Computed values

crystal & space group & system & theory & remark & result \\
\hline
KNaCa2Br6 & R3 & - & MACE-MPA-0+D3(BJ) (machine-learned potential) & without LO-TO splitting & highest zone-center phonon 198 cm-1 \\
rhombohedral MgZnSe$_2$ & R3m & 1.5 GPa & r²SCAN & - & change in volume -2.482 % \\